an extra O atom in amorphous W4N, mean over cells
functional: r2SCAN
remark: not checked against measurements; a site's energy may be too low, if the glass itself settled; a most stable site has a host atom moved to another place, and a lower one may have been missed; the glass itself settled at a site, which makes this unsure; a cell of the glass isn't fully settled; the search's rougher settings may have chosen the wrong site or path; a learned potential made the glass
zero-point correction to the solution energy at the most stable site (from triplet O2 gas): 0.04 eV